Computed values

Crystal	Space group	Method	Calculated E_gap [eV]
InTiIrO5	Cc	r2SCAN+U	1.51
Mo3N4	Pmma	DFT (r2SCAN)	0.00
GeS4	I-4c2	r2SCAN+rVV10	2.40
BaFeRuGe2	I-4m2	DFT (r2SCAN)	0.00